First-principles data

When an In atom (neighbours O at 2.11, 2.20, 2.38, 2.39, 2.48 and 2.60 Å; H at 1.75 Å; nearest metal In at 3.06 Å; 1.75 Å from the defect) at interstitial H (charge -1; as H on metal; nearest metals In at 1.7 Å, Ga at 2.6 Å, In at 2.8 Å, In at 3.0 Å and In at 3.4 Å) in amorphous In-Ga oxide (In:Ga = 2:1) is calculated with LAK on r2SCAN geometries (remark: such values missed their lab check, which had only other elements; a learned potential made the glass; usually not the lowest form at this charge; includes a lasting rearrangement of the glass), the quadrupole coupling C_Q of ¹¹⁵In is -344 MHz and the field-gradient asymmetry η is 0.85. When an In atom (bonded to 5 O and 1 H; to 6 O without the defect; 2.20 Å from the defect) at an O vacancy holding one H (charge +1; as H on metal; the missing O was bonded to 3 In; nearest metals In at 2.0 Å, In at 2.3 Å, In at 2.3 Å, Zn at 3.0 Å and In at 3.4 Å) in amorphous In-Zn oxide (In:Zn = 5:1) is calculated with HSE06 on r2SCAN geometries (remark: such values missed their lab check, which had only other elements; a learned potential made the glass), the quadrupole coupling C_Q of ¹¹⁵In is -347 MHz.